compound	symmetry	system	theory	remark	result
rhombohedral Mg₅Al₉	R3̄m	-	DFT-r2SCAN	-	near-Fermi-level density of states (DOS, window half-width ≈ 0.4 eV) 0.389 states/eV per atom
orthorhombic MoSi₃C₄	Fmm2	-	r2SCAN+rVV10	-	near-Fermi-level density of states (DOS, window half-width ≈ 0.4 eV) 0.137 states/eV per atom; spin polarization ratio near the Fermi energy 83.46 %; largest local spin magnetic moment μ_spin 1.595 μB
orthorhombic Sr₂MnPt₃Si₄	C222	-	r2SCAN+rVV10	-	near-Fermi-level density of states (DOS, window half-width ≈ 0.4 eV) 0.425 states/eV per atom; spin polarization ratio near the Fermi energy 1.03 %; largest local spin magnetic moment μ_spin 3.644 μB
orthorhombic TaWMo₄RuIr	Pmm2	-	DFT-HSE06	-	near-Fermi-level density of states (DOS, window half-width ≈ 0.4 eV) 0.747 states/eV per atom; highest Γ-point phonon frequency of the simulation cell 276.9 cm⁻¹; energy relative to the composition-weighted average of W₂Mo₄RuIr and Ta₂Mo₄RuIr in their Pmmm forms -6.844 meV/atom
Ba3RuN3	P63/m	neutral N vacancy, 28-atom cell	DFT-r2SCAN	-	near-Fermi-level density of states (DOS, window half-width ≈ 0.4 eV) 0.633 states/eV per atom
monoclinic La₄Pd₂Ag₅	P2/m	-	mBEEF	-	near-Fermi-level density of states (DOS, window half-width ≈ 0.4 eV) 0.663 states/eV per atom
monoclinic Y₂HfC₃	C2/m	-	DFT-r2SCAN	-	near-Fermi-level density of states (DOS, window half-width ≈ 0.4 eV) 0.593 states/eV per atom
GdAl3C3	P63/mmc	neutral C-on-Al antisite (4-fold site), 42-atom cell	DFT-PBEsol	-	near-Fermi-level density of states (DOS, window half-width ≈ 0.4 eV) 0.090 states/eV per atom; spin polarization ratio near the Fermi energy 10.94 %; net spin magnetic moment per cell 42.46 μB; largest local spin magnetic moment μ_spin 6.920 μB
Ru2GaP	P4/mmm	neutral Ga vacancy, 32-atom cell	DFT-PBEsol	doubtful: the average over energy may be far from the value at the Fermi level itself, and can even change the other way	near-Fermi-level density of states (DOS, window half-width ≈ 0.4 eV) 0.371 states/eV per atom
1T-titanium ditelluride	P3̄m1	point defect Bi_Te, on 1 of 18 sublattice sites	r2SCAN+D3(BJ)	-	near-Fermi-level density of states (DOS, window half-width ≈ 0.4 eV) 0.464 states/eV per atom
tetragonal Ru₃RhAl₄	I4/mmm	point defect Al_Ru[0] (site 1 of 2), 40 atoms/cell	r2SCAN+SOC	-	near-Fermi-level density of states (DOS, window half-width ≈ 0.4 eV) 0.477 states/eV per atom
Ag10Zn2AsP	I4/mmm	-	HSE12s	-	near-Fermi-level density of states (DOS, window half-width ≈ 0.4 eV) 0.234 states/eV per atom; energy relative to the composition-weighted average of Ag₅ZnP and Ag₅ZnAs in their P4/mmm forms 0.067 meV/atom
Sr2TiAlO6	Fm-3m	-	AM05	-	near-Fermi-level density of states (DOS, window half-width ≈ 0.4 eV) 0.472 states/eV per atom
orthorhombic CsYbCoS₃	Cmcm	point defect Ybᵢ[0], 36 atoms/cell	LDA+SOC	4f moments left out	near-Fermi-level density of states (DOS, window half-width ≈ 0.4 eV) 0.694 states/eV per atom; net spin magnetic moment per cell 10.17 μB; largest local spin magnetic moment μ_spin 1.957 μB; largest single-atom μ_orb (magnitude) 0.184 μB
tetragonal Mn₂Pt₉Sn	P4/mmm	-	DFT-PBEsol	-	near-Fermi-level density of states (DOS, window half-width ≈ 0.4 eV) 0.719 states/eV per atom; spin polarization ratio near the Fermi energy 30.06 %; largest local spin magnetic moment μ_spin 3.746 μB
hexagonal Ni₂AuIn	P6mm	-	DFT-HSE06	-	near-Fermi-level density of states (DOS, window half-width ≈ 0.4 eV) 0.441 states/eV per atom
monoclinic SrPtGa₃	C2/c	point defect Si_Ga (5-fold site), on 1 of 18 sublattice sites	DFT-HSE06	-	near-Fermi-level density of states (DOS, window half-width ≈ 0.4 eV) 0.264 states/eV per atom
orthorhombic Sc₂SbBi	Pbcm	point defect Se_Bi, on 1 of 8 sublattice sites	DFT (LDA)	-	near-Fermi-level density of states (DOS, window half-width ≈ 0.4 eV) 0.336 states/eV per atom
tetragonal HfZr₄Co₅	P4/mmm	point defect Sc_Zr (site 1 of 2), on 1 of 16 sublattice sites	DFT-PBEsol	-	near-Fermi-level density of states (DOS, window half-width ≈ 0.4 eV) 0.986 states/eV per atom
trigonal In₂Bi₂Te₅	P3̄m1	point defect Pb_In, on 1 of 8 sublattice sites	rVV10	doubtful	near-Fermi-level density of states (DOS, window half-width ≈ 0.4 eV) 0.394 states/eV per atom
tetragonal Sr₂Zn₄AlGe₃	P4̄m2	point defect V_Zn[0] (site 1 of 3), 30 atoms/cell	DFT-PBEsol	-	near-Fermi-level density of states (DOS, window half-width ≈ 0.4 eV) 0.286 states/eV per atom
tetragonal Sr₂Pd₄In₃Ga	P4̄m2	point defect Ca_Sr, on 1 of 8 sublattice sites	DFT-HSE06	-	near-Fermi-level density of states (DOS, window half-width ≈ 0.4 eV) 0.391 states/eV per atom
cubic Ra₂YMoO₆	Fm3̄m	point defect Hᵢ[0], 30 atoms/cell	DFT-PBEsol	-	near-Fermi-level density of states (DOS, window half-width ≈ 0.4 eV) 0.315 states/eV per atom
Ba2Pt5Ga4	Fmmm	Si substituting for Ga, 1 in 12	GAM	-	near-Fermi-level density of states (DOS, window half-width ≈ 0.4 eV) 0.420 states/eV per atom
orthorhombic Fe₆B₂Ge	Immm	-	DFT-r2SCAN	-	near-Fermi-level density of states (DOS, window half-width ≈ 0.4 eV) 0.609 states/eV per atom; spin polarization ratio near the Fermi energy -35.25 %; largest local spin magnetic moment μ_spin 2.483 μB
tetragonal RuRhPt₂Al₄	P4mm	point defect Au_Ru, on 1 of 4 sublattice sites	HSEsol	-	near-Fermi-level density of states (DOS, window half-width ≈ 0.4 eV) 0.260 states/eV per atom
hexagonal Zr₂V₃Ir	P6₃/mmc	-	DFT-PBEsol	-	near-Fermi-level density of states (DOS, window half-width ≈ 0.4 eV) 1.050 states/eV per atom
tetragonal Rb₂VCl₅Br	I4mm	neutral vanadium self-interstitial, 36 atoms/cell	DFT-r2SCAN	doubtful: the run may have ended in a false, metastable or unconverged electronic or spin state	near-Fermi-level density of states (DOS, window half-width ≈ 0.4 eV) 0.369 states/eV per atom; largest local spin magnetic moment μ_spin 2.151 μB
Bi2Te3-type In2Te3	R-3m	P substituting for In, 1 in 14	DFT-HSE06	-	near-Fermi-level density of states (DOS, window half-width ≈ 0.4 eV) 0.060 states/eV per atom
trigonal Hf₂TaS₄Se₂	P3̄m1	point defect Sb_S (site 2 of 2), on 1 of 16 sublattice sites	optB86b-vdW	-	near-Fermi-level density of states (DOS, window half-width ≈ 0.4 eV) 0.306 states/eV per atom
triclinic Ni₂Cu₁₃	P1̄	-	DFT-r2SCAN	-	near-Fermi-level density of states (DOS, window half-width ≈ 0.4 eV) 0.404 states/eV per atom
cubic Ti₃Cu₂O	P4₁32	point defect Mn_Cu, on 1 of 8 sublattice sites	r2SCAN+rVV10	doubtful: the cells may be in different spin or electronic states, so their differences needn't come from the stated change	near-Fermi-level density of states (DOS, window half-width ≈ 0.4 eV) 0.768 states/eV per atom